Computed values

With r²SCAN+SOC, we obtain for Ti2MoGa2 (space group P4/mbm) a density of states N(E) averaged over approximately EF ± 0.2 eV of 0.609 states/eV per atom.
With PBEsol+DMFT, we obtain for a neutral vacancy on the Ni sublattice (V_Ni) in Rh2NiGe (space group Fm-3m) (32 atoms per supercell) a largest persistent d-electron local moment in the paramagnet of 0.604 μB and a largest instantaneous d-shell magnetic moment of 1.196 μB.
With HSE, we obtain for a (001)-oriented surface of NaVF4 (space group P21/c) (7.3 Å thick) an ionization energy of 6.34 eV.
With GGA-PBEsol, we obtain for I substituting for Te (I_Te) in Y2TeS (space group R3m) (1/13 substitution) (remark: doubtful: the average over energy may be far from the value at the Fermi level itself, and can even change the other way) a density of states N(E) averaged over approximately EF ± 0.4 eV of 0.347 states/eV per atom.
With r²SCAN+SOC, we obtain for a neutral vacancy on the Sr sublattice (V_Sr) (9-fold site) in Sr2Ir2InSi (space group P4mm) (24 atoms per supercell) a density of states N(E) averaged over approximately EF ± 0.4 eV of 0.376 states/eV per atom.
With HSE, we obtain for a neutral native Zr interstitial (Zr_i) in MgZr3Pt2PdIn2 (space group Cm) (27 atoms per supercell) a density of states N(E) averaged over approximately EF ± 0.4 eV of 0.346 states/eV per atom.
Calculations on Ta12Os3Ru (space group I4/mmm) with GGA-PBEsol yield an E_f of -0.25 eV atom⁻¹.
With r²SCAN, we obtain for Ru substituting for Fe (Ru_Fe) in Mn2FeNi (space group P4/mmm) (1/8 substitution) a density of states N(E) averaged over approximately EF ± 0.4 eV of 0.494 states/eV per atom, a near-EF spin polarization of 68.05 %, a net magnetic moment of the simulation cell (spin only) of 63.96 μB and a largest on-site spin moment of 3.567 μB.
Calculations on Sb substituting for Bi in rhombohedral BiAlO3 (space group R3c) (25% Sb) with r²SCAN yield a computed largest energy gap near the Fermi level of 3.220 eV and a computed electronic gap between occupied and empty levels of 3.220 eV.
Calculations on Y5AgS4 (space group C2/m) with r²SCAN yield a density of states N(E) averaged over approximately EF ± 0.4 eV of 0.461 states/eV per atom.
Calculations on Mg3La2Co2 (space group C2/m) with GGA-PBEsol yield a net magnetic moment μ of 0.10 μB/atom.
Calculations on a (101)-oriented surface of PtPd2Al (space group I4/mcm) (8.9 Å thick) with HSE yield a computed bandgap of 0.00 eV.